First-principles data

Formula	System	Method	Remark	in-plane IR intensity per cell (x + y) [km/mol]
Q³ α-cristobalite SiO2(101) surface (4.9 SiOH nm⁻²)	band of the antisymmetric Hf-O stretch of O bonded to C and Hf (one mode per cell) at the reacting site after the step O-Hf(OMe)3* → O-HfH(OMe)2* + H2C=O (earlier: Hf(OMe)4 monomer binds at O-H and loses OMe as MeOH), 1.6 nm² supercell	GGA-PBEsol	not checked against measurements; another conformer than in r2SCAN+rVV10; the product may have lower forms; less sure, as it couples to atoms that were held; rough, from few k-points	210